According to rev-vdW-DF2 on r2SCAN+rVV10 geometries, one CH4 molecule in SiO2 in non-crystalline form (at one cell's bottleneck, in a ring of 9 Si and 9 O atoms, centred 2.05 Å from the nearest atom of the undisturbed glass, closest contact H to O 1.96 Å) (remark: not checked against measurements; a learned potential made the glass) has a gas permeation barrier, taken as the maximum insertion energy along the easiest path through the glass with respect to the free gas of 1.67 eV and an activation energy for diffusion, from the most stable site to the top of the easiest path through the glass of 2.06 eV.
At the r2SCAN+rVV10//rev-vdW-DF2 level, the decomposition AlH(CH3)2I* → AlH(CH3)2* + I* over Al-terminated γ-TiAl(110) (remark: the same calculation in rev-vdW-DF2 missed its lab check; an adsorbate has partly split; only an estimate, as no saddle converged; the slab's lower magnetic state isn't used) shows a forward activation barrier from the adsorbed reactant of 0.24 eV.
At the r2SCAN molecular dynamics level, one impact of a neutral 50 eV Ar atom on clean Si(100) (p(2×2), buckled dimers) (incident at 75° from the normal, on a line that passes 0.90 Å from Si at the top and 1.96 Å from Si 0.7 Å below the top, slab at 0 K, depths below the host's highest atom, negative above it) (remark: one trajectory, not a mean) shows a projectile depth at 112.8 fs of -3.07 angstrom.
At the r2SCAN-D4/SMD//B3LYP-D4 with no outer waters level, the aqueous conversion of [Hf(C6H4O2)(OH)3(H2O)]⁻ (distorted octahedral, singlet, ligand bound by 2 phenolic O) to [Hf(C6H4O2)(OH)3(H2O)2]⁻ (pentagonal bipyramidal, singlet, ligand bound by 2 phenolic O) (balanced by liquid water; ligand, in any protonation state: catecholate) (remark: not checked against measurements) shows a ΔG° at 25 °C of 19.4 kJ/mol.
According to r²SCAN, a Zn atom (bonded to 4 O; 2.52 Å from the defect) at interstitial H (charge -1; as a hydroxyl; nearest metals Ga at 2.4 Å, Zn at 2.5 Å, Ga at 3.1 Å, Ga at 3.6 Å and Zn at 3.6 Å) in amorphous InGaZnO4 of low density (5.24 g/cm³) (remark: not checked against measurements; a learned potential made the glass; it may ionize in a larger cell; metals trap two of the electrons, and in HSE06 such forms are almost never as stable as charge +1; includes a lasting rearrangement of the glass; without the cell's charged background, about 0.2 eV higher per unit of positive charge; with the core hole its sign may differ) has an initial-state chemical shift of the Zn 1s binding energy from its mean in the defect-free film of -0.19 eV and an initial-state Zn 1s core-level shift (CLS) from the same atom's binding energy in the pristine structure of 0.03 eV.
According to r2SCAN+rVV10, the reaction Hf(NEtMe)4 → Hf(NEtMe)3* + NEtMe* (Hf(NEtMe)4 = tetrakis(ethylmethylamido)hafnium) at a full inhibitor layer of acetylacetone (enol) (bound by Hacac → C5H7O2* + ½ H2; 2.5 per nm²) on bare Ru(0001) (1.57 nm² cell) (remark: the inhibitors move aside, over an unknown barrier) has a net Bader charge of the reacting Ru atom at the TS of 0.16 e, a net Bader charge of the reacting Hf atom at the TS of 2.48 e and a net Bader charge of the reacting N atom at the TS of -1.11 e.
At the r²SCAN level, interstitial Zn in Ta3N5 (space group Cmcm) shows a QTAIM charge of the Zn atom with the defect in the +2 charge state of 1.17 e.
At the rev-vdW-DF2 level, the band of the Si-N stretch of NH2 bonded to Si (mixed with the motion of the slab's own bonds; one mode per cell) at the reacting site before the step Mo(CO)6 → Mo(CO)5* + CO on β-Si3N4(0001) with NH2 and NH coverages of 6.0 and 6.0 nm⁻² (1.5 nm² cell) (remark: such values missed their lab check in r2SCAN+rVV10) shows a wave number (harmonic) of 813 cm-1.
At the r2SCAN+rVV10 level, a C atom (bonded to 3 H and N; one of 5 alike) of intact adsorbed HfCp(NMe2)3 on clean monoclinic HfO2(-111) surface (coverage 0.76 per nm²) shows a minimum bond distance r_min(C–H) of 1.09 angstrom, a longest C–H bond of 1.12 angstrom, a d(C–N) of 1.44 angstrom and a height z (z = 0 at the top heavy atom of the adsorbate-free surface) of 1.7 angstrom.
According to scalar-relativistic r2SCAN, an isolated pair of neutral V and Hg atoms (lowest electronic state found, relative to the separate atoms) (remark: not checked against measurements) has an interaction potential at an internuclear distance of 0.3 Å of 10236.8 eV, an interaction potential at an internuclear distance of 0.35 Å of 6834.9 eV, an interaction potential at an internuclear distance of 0.4 Å of 4668.1 eV, an interaction potential at an internuclear distance of 0.45 Å of 3286.9 eV, an interaction potential at an internuclear distance of 0.5 Å of 2383.5 eV and an interaction potential at an internuclear distance of 0.6 Å of 1321.6 eV.
At the GGA-PBEsol level, the band of the Al-O stretch of OH bonded to Al (mixed with the motion of the slab's own bonds; 8 modes per cell) on AlN(0001) with a full mixed monolayer on the first-layer Al atoms (75% OH, 25% H2O) (1.0 nm² cell) (remark: not checked against measurements; the slab has an unscreened polarization field; rough, from few k-points) shows an infrared band strength per cell, summed over the two in-plane axes of 500 km/mol.
According to RPBE//rev-vdW-DF2, the surface reaction BCl3_ads → BCl2_ads + Cl_ads on Mo(321) with 23.4 × 10¹⁴ cm⁻² of preadsorbed B (1.11 nm² cell) (remark: the surface itself rearranges; the layer rearranges into a lower form than its reference; the layer has a lower arrangement that the search missed; the saddle has no imaginary mode on a rigid slab; counts from the reactant's rearranged layer) has an activation energy of the reverse reaction from the separately adsorbed products of 0.57 eV.